Computed values

Zr3Pd2In in P4/mmm; r²SCAN+rVV10; ΔHf: -0.55 eV atom⁻¹
W2IrRh in I4/mmm; PET-OMat-S (machine-learned potential); ΔHf: -0.23 eV atom⁻¹
ordered Mg3In0.5Al0.5 in #123; HSE06; ΔHf: -0.05 eV atom⁻¹
Sn4GeSiC2 in #6; PBEsol; ΔHf: 0.58 eV atom⁻¹
MgZn3Se2Te2 in #35; rev-vdW-DF2 (remark: doubtful: it includes the strain energy of another functional's geometry); ΔHf: -0.64 eV atom⁻¹
Sn2TiS4Se2 in #12; r²SCAN+rVV10 (remark: doubtful: it includes the strain energy of another functional's geometry); ΔHf: -0.80 eV atom⁻¹
In6Ga2NAs7 in P1; PBEsol; ΔHf: -0.05 eV atom⁻¹
Sr2IrN2 in I4/mmm; r²SCAN; ΔHf: -0.71 eV atom⁻¹
In2GaAl2B3P8 in #16; MACE-MPA-0 (machine-learned potential); ΔHf: -0.14 eV atom⁻¹
SrSnCdSb2 in #36; PET-OMat-S (machine-learned potential); ΔHf: -0.42 eV atom⁻¹
SnGe2S3 in #11; PBEsol; ΔHf: -0.33 eV atom⁻¹
In4GaAs4Sb in Imm2; PBEsol; ΔHf: -0.16 eV atom⁻¹
TlIn7Te4 in #8; r²SCAN (remark: doubtful: it includes the strain energy of another functional's geometry); ΔHf: -0.27 eV atom⁻¹
Rh12CoNi3 in P4/mmm; rVV10 (remark: doubtful: it includes the strain energy of another functional's geometry); ΔHf: 0.06 eV atom⁻¹
IrBiO4 in #14; r²SCAN+D3(BJ); ΔHf: -1.03 eV atom⁻¹
HfZr3P3O in #71; r²SCAN; ΔHf: -1.61 eV atom⁻¹
Ti8Ge4AlSnPb2 in #12; r²SCAN; ΔHf: -0.26 eV atom⁻¹
NaGeP in #186; PBEsol; ΔHf: -0.30 eV atom⁻¹
TiV2Ta3Ge3 in #38; MACE-MPA-0 (machine-learned potential); ΔHf: -0.41 eV atom⁻¹
PtSn2Nb2S10 in Cm; HSE06+D3(BJ) (remark: doubtful: it includes the strain energy of another functional's geometry); ΔHf: -0.75 eV atom⁻¹
Ti2MoCu in P4/mmm; PET-MAD-S 1.6 (machine-learned potential); ΔHf: -0.16 eV atom⁻¹
Sr2Sc2O5 in #12; SCAN (remark: doubtful: it includes the strain energy of another functional's geometry); ΔHf: -3.48 eV atom⁻¹
HfZrS3 in C2/m; r²SCAN; ΔHf: -1.84 eV atom⁻¹
RbCuH2 in #227; MACE-MPA-0 (machine-learned potential); ΔHf: -0.12 eV atom⁻¹
Nb5Ge in #65; vdW-DF3-opt1 (remark: doubtful: it includes the strain energy of another functional's geometry); ΔHf: -0.17 eV atom⁻¹
Ge6TeSe5 in #8; PET-MAD-S 1.6 (machine-learned potential) (remark: doubtful: it relaxed to a cell whose proportions differ from the given one's by over 8%); ΔHf: -0.14 eV atom⁻¹
Y3RhGa3Si2 in #189; PBEsol; ΔHf: -0.86 eV atom⁻¹
ZrNi5Pt3 in Imm2; N12 (remark: doubtful: it includes the strain energy of another functional's geometry); ΔHf: -0.35 eV atom⁻¹
Hf3Zn3N in #227; HSE06; ΔHf: -0.73 eV atom⁻¹
GaAlPSb in #8; r²SCAN+rVV10; ΔHf: -0.35 eV atom⁻¹
Pd6Ag2B in #225; r²SCAN+SOC (remark: doubtful: it includes the strain energy of another functional's geometry); ΔHf: -0.19 eV atom⁻¹
Rb3CoH6 in Fm-3m; r²SCAN; ΔHf: -0.28 eV atom⁻¹